Computed values

hybrid DFT (HSE06) gives Hf at the Al position paired with Hf at the Al position (HfAl–HfAl) in 2H-AlN (charge -1, spin 1/2, about Cs symmetry, nucleus: Al with 4 N at 1.86 to 1.90 Å, 3.14 Å from the atom with the most spin, mean of 2 alike) (remark: the isotropic part lacks core polarization) a ²⁷Al Fermi contact coupling A_iso of 10.7 MHz and an axial part b of the aluminum-27 hyperfine interaction (A∥ = A_iso + 2b) of 0.17 MHz.